Calculated properties

compound  symmetry  case  theory  remark  result
wurtzite GaN  P63mc  Mn on Ga's site next to a vacancy of Ga, charge -3, spin 2, about Cs symmetry, nucleus: Ga with 4 N at 1.93 to 1.96 Å, 3.27 Å from the atom with the most spin, mean of 2 alike  PBEsol on HSE06 geometries  may be spin-contaminated; the isotropic part lacks core polarization  gallium-69 contact hyperfine constant 14.0 MHz; ⁶⁹Ga anisotropic hyperfine parameter b (A∥ = a + 2b) 0.73 MHz
C-type yttrium sesquioxide  -  Ca replacing Y next to Hf replacing Y (Ca_Y–Hf_Y), charge -1, spin 1/2, on the Y site with 6 O at a mean 2.28 Å and the Y site with 6 O at a mean 2.28 Å, about C1 symmetry, nucleus: Hf with 6 O at 2.06 to 2.20 Å, part of the defect, 3.53 Å from the atom with the most spin  PBEsol on HSE06 geometries  -  Voronoi spin population of the atom 0.005 electrons